DFT results

According to r²SCAN-L, a neutral niobium-on-tantalum antisite defect (Nb_{Ta}) (site 2 of 3) in Nb7Ta5 (#65) (24-atom supercell, Nb-rich conditions) (remark: doubtful: it includes the strain energy of another functional's geometry) has a defect formation enthalpy ΔH_f of 0.00 eV. According to r2SCAN, InRbPo (#63) has a volume of 42.2 A^3/atom.